transition-state theory on r2SCAN+rVV10 gives the reaction Mo(CO)6 → Mo(CO)5* + CO at a full inhibitor layer of benzotriazole (bound by benzotriazole + OH* → C6H4N3* + H2O; 2.1 per nm²), less one molecule per cell, on amorphous SiO2 with 4.1 OH per nm² (1.45 nm² cell, gas at 10 Pa) (remark: not checked against measurements; one patch of a glass that a learned potential made; the reference layer relaxed to a lower form; the slab has a lower form; with estimated vibrations) an Arrhenius activation energy at 250 °C, relative to the adsorbed state of 1.29 eV, a lg(A/s⁻¹) for the forward reaction of the adsorbed reactant, T = 250 °C of 12.9, a log10 of the surface reaction rate constant relative to the adsorbed state, k in s⁻¹, T = 250 °C of 0.5, a log10 of the rate constant of the reverse reaction in s⁻¹ at 250 °C of 6.5, an activation energy from the local Arrhenius slope for gaseous product desorption at 250 °C of 0.18 eV and a log10 of the product desorption prefactor in s⁻¹ (250 °C) of 13.5.